Simulation summary

Task: estimate the optB88-vdW result for MnP-type platinum monogermanide (010) [Pnma] (7.5 Å film).
Answer: computed VBM–CBM gap 0.00 eV
Experimentally, bulk PtGe (B31, Pnma) has a band gap of 0 eV (a metal, no gap).